Compound  Symmetry  Case  Theory  Remark  Result
bare TiN(100) slab  -  reaction MoCl5 → MoCl4* + Cl* at a full inhibitor layer of methanethiol (bound by MeSH → CH3S* + ½ H2; 6.2 per nm²), less one molecule per cell,, 1.78 nm² supercell  r2SCAN+rVV10  -  reacting Mo-Cl distance at the transition state 3.27 Å; reacting Cl-Ti distance at the transition state 2.31 Å
an extra Ru atom in amorphous SiBCN with 8% H  -  mean over cells' lowest sites  HSE06 on r2SCAN geometries  not checked against measurements; the glass is a bond-switching model; the guest binds to a flaw of the glass in some cells; charge or spin leaves the guest in some cells; this method may prefer other sites; inside a band  transition level above valence band (+4/+3) -0.69 eV
aqueous [Ni(OH)(H2O)5]⁺ ion  -  S = 1 state in an octahedral environment  B3LYP-D4/C-PCM with no outer waters  -  bond length from Ni to hydroxide 1.971 Å; bond length from Ni to water 2.124 Å
PtAl2  Fm-3m  slip by 1/2[110] on (001), between atomic planes 1.48 Å apart  PBEsol on r2SCAN geometries  not checked against measurements  unstable stacking fault energy (relaxed only along the normal) 2034 mJ/m²